formula, system, functional, remark, ground-state Bader charge of Zr [e], "Bader charge on core-ionised Zr, counting the hole's positive charge [e]", spread of initial-state Zr 3d5/2 binding-energy shifts over like sites (maximum minus minimum) [eV]
clean (-111) face of ZrO2 in the monoclinic phase, "surface Zr atom (bonded to 6 O, and to Cl of the adsorbate; 1.3 Å below the adsorbate-free surface's top heavy atom; one of 4 alike) beside reacted Si2Cl6 (split into Cl4Si2 (on O and Zr) and 2 × Cl (on Zr)), adsorbed at a surface density of 0.75 × 10¹⁴ per cm²", r²SCAN on r²SCAN+rVV10 geometries, other products may be lower, 2.62, 2.65, 0.44